Computed values

| Crystal | Symmetry | System | Theory | Remark | Principal ²⁰⁷Pb hyperfine value (smallest in size) [MHz] | Principal ²⁰⁷Pb hyperfine value (middle in size) [MHz] | Principal ²⁰⁷Pb hyperfine value (largest in size) [MHz] |
|---|---|---|---|---|---|---|---|
| monoclinic hafnium oxide | No. 14 | Pb(Hf) defect, charge +1, spin 1/2, about C1 symmetry, nucleus: Pb with 7 O at 2.10 to 2.35 Å, part of the defect, 2.35 Å from the atom with the most spin | hybrid DFT (HSE06) | the isotropic part lacks core polarization | -51.9 | -57.4 | -70.9 |